formula & symmetry & case & theory & remark & result \\
\hline
beta-LiSn & - & neutral V(Sn) (site 2 of 2), periodic cell with 24 atoms & GGA-PBEsol & - & density of states within about 0.4 eV of the Fermi energy 0.281 states/eV per atom \\
orthorhombic FrZnI₃(010) surface & Cmc2₁ & 7.4 Å slab & mBEEF & - & IP 6.36 eV \\
tetragonal Sr₂Cu₃ZnSn₄ & P4̄m2 & neutral V(Sn) (site 1 of 3), periodic cell with 30 atoms & GGA-PBEsol & - & density of states within about 0.4 eV of the Fermi energy 0.373 states/eV per atom \\
tetragonal YW₄O₁₂ & I4/mmm & neutral Hᵢ, periodic cell with 34 atoms & r²SCAN & doubtful: a missing or small moment may come from starting with too little spin, or none & density of states within about 0.4 eV of the Fermi energy 0.257 states/eV per atom \\
tetragonal Rb₂RuCl₅Br(100) surface & I4mm & 14.1 Å slab & r²SCAN & - & mean NN distance 2.599 Å; distance between the top and bottom atomic planes of the slab 13.90 Å; shortest interatomic distance d_min 2.311 Å \\
tetragonal Hg₃Zn₂Te₅ & I4̄m2 & - & GGA-PBEsol & - & V/N 31.7 Å^3/atom \\
orthorhombic cesium tetrabromogallate (CsGaBr₄) & Pnma & - & r2SCAN+D3(BJ)-ATM & - & V/N 37.8 Å^3/atom \\
Pt9Pd2Sb & P4/mmm & neutral Pt vacancy (site 2 of 4), 24-atom cell & GGA-PBEsol & - & density of states within about 0.4 eV of the Fermi energy 1.091 states/eV per atom \\
hexagonal Hf₄C₂SbAs(112̄0) surface & P6̄m2 & 8.4 Å slab & HSE & doubtful: it includes the strain energy of another functional's geometry & surface energy per unit area 2.00 J m-2 \\
rhombohedral aluminum (Al) & R3̄m & (101̄0)-oriented surface, 10.7 Å slab & GGA-PBEsol & - & density of states within about 0.2 eV of the Fermi energy 0.448 states/eV per atom \\
ZrCuSn & P-6m2 & - & SOGGA & - & density of states within about 0.4 eV of the Fermi energy 0.456 states/eV per atom \\
tetragonal BaMn₂C₂ & I4/mmm & - & r²SCAN & - & total magnetic moment per atom 0.58 μ_B/atom \\
orthorhombic FeZn₂(010) surface & Cmcm & 13.9 Å slab & HSE & doubtful & work function φ 3.99 eV \\
orthorhombic ZrInSn(001) surface & Cmcm & 10.4 Å slab & GGA-PBEsol & - & surface energy per unit area 1.27 J m-2 \\
orthorhombic Ti₈NbWN₁₀ & Cmmm & - & r²SCAN & - & density 6.826 g/cc; mean NN distance 2.111 Å; unit cell dimension a 4.276 Å; b-axis lattice constant 21.32 Å; cell length c 4.269 Å; mean interatomic distance between niobium and its 6 nearest neighbouring atoms 2.151 Å \\
orthorhombic Lu₂AuCu & Pmc2₁ & - & r2SCAN+SOC & doubtful: it includes the strain energy of another functional's geometry & formation enthalpy -0.63 eV atom⁻¹ \\
monoclinic Ta₅NbW₃Ru₃ & Pm & neutral V(Ru) (site 1 of 3), 24-atom supercell, elemental reference states & HSE & doubtful: it includes the strain energy of another functional's geometry & ΔE_f 3.82 eV \\
rhombohedral BeHgS₂(112̄0) surface & R3m & 3.7 Å slab & MS-PBEl & - & calculated direct gap E_g,dir 2.836 eV \\
monoclinic FeNiSe₄ & C2/m & 2D sheet, 2 monolayers & HSE & - & density of states within about 0.2 eV of the Fermi energy 0.252 states/eV per atom; near-E_F spin polarization 77.15 %; largest atomic spin magnetic moment 2.644 μB \\
orthorhombic CdZnTe₂(110) surface & Pmc2₁ & 11.5 Å slab & PBEsol+D3(BJ) & doubtful: it includes the strain energy of another functional's geometry & surface energy per unit area 0.46 J m-2 \\
cubic ScCu₄Al & F4̄3m & Ga(Al), site fraction 1/4 & GAM & - & density of states within about 0.4 eV of the Fermi energy 0.302 states/eV per atom \\
trigonal RbNaPtF₆ & P312 & neutral Naᵢ, periodic cell with 27 atoms & r²SCAN & - & maximum host-atom displacement 0.256 Å \\
orthorhombic Mn₂CoAl₂B₂(100) surface & Cmmm & 7.1 Å slab & HSE12s & doubtful: it includes the strain energy of another functional's geometry & surface energy per unit area -0.01 J m-2 \\
ScTiCu4Al2 & I41/amd & (110) surface, 10.7 Å film & LDA & - & density of states within about 0.2 eV of the Fermi energy 0.551 states/eV per atom \\
Sc2BiSbO8 & Cmmm & (010) surface, 10.4 Å film & HSE & - & IP 8.41 eV \\
tetragonal CrIr₈ & I4/mmm & Cu(Ir) (next to 1 Cr and 11 Ir), site fraction 1/24 & vdW-DF2 & doubtful: it includes the strain energy of another functional's geometry & ΔE_sub 0.49 eV \\
orthorhombic Ga₂PSb & Pmn2₁ & - & vdW-DF2 & - & formation enthalpy -0.22 eV atom⁻¹ \\
monoclinic Sr₃La₃Si₄ & C2 & neutral V(Si) (site 2 of 3), 30-atom supercell, elemental reference states & HSE & doubtful: it includes the strain energy of another functional's geometry & ΔE_f 1.78 eV \\
orthorhombic Sr₄BiSbO & Cmcm & - & PBEsol+D3(BJ) & - & CBM effective mass 0.20 m0 \\
rhombohedral Mn₃Ga₄(101̄1) surface & R3̄m & 10.6 Å slab & HISS & doubtful: it includes the strain energy of another functional's geometry & surface energy per unit area 0.52 J m-2 \\
tetragonal BaCaMg₄Au₆ & I4/mmm & - & GGA-PBEsol & - & V/N 20.2 Å^3/atom \\
tetragonal SrTe₃ & P4̄2₁m & - & PBEsol+D3(BJ) & - & V/N 30.0 Å^3/atom \\